Computed values

Crystal, Space group, System, Functional, Remark, Result
T-phase (P42/nmc) HfO2 (101) film with 5 layers of metal ions and vacuum on both sides, -, "indexed on a 3.6 × 3.6 × 5.2 Å cell, with 4 × (O replaced by 2 F) on each face per 45 Å² cell", r2SCAN+rVV10, not checked against measurements; it may have no barrier to the lower form; only metastable, E_rel with respect to the lowest minimum located for this film 53 meV per cation; absolute vacuum-level difference between the two surfaces 0.02 eV
CaO, Fm-3m, "in tension along [100], other stresses relaxed", RPBE, not checked against measurements; in r2SCAN an instability sets in before the peak, critical engineering strain εc at peak tensile stress 17.5 %
fluorine-passivated α-Al2O3(0001) with 15.3 fluorine atoms per nm², -, "ligand transfer F* + SnCl4 → Cl* + SnFCl3, which hands Cl to a top Al atom (originally bonded to 3 O and 3 F), 1.37 nm² cell", r2SCAN+rVV10, this method missed its lab check on barriers; a lower path may exist; a surface atom is also pulled from its site; the product has a lower form, "overall energy barrier, desorption included (largest energy rise from any state to any later state) 3.55 eV"
the first transition state in the aqueous cleavage of the Si-N bond of Si(NH2)2(OH)-NH2 (a cluster model of silicon nitride) by HF2⁻ with NH4⁺, -, "3 further explicit waters, etchant at 1 mol/L, its parts already together, associative path; at this point: Si-F forms", ωB97M-V/SMD//B3LYP-D4, -, WBI of the Si–N bond to the leaving group 0.54; IAO charge on the central Si atom 1.81 e; IAO partial charge of the leaving nitrogen atom -0.80 e; Si-F WBO (bond being formed) 0.14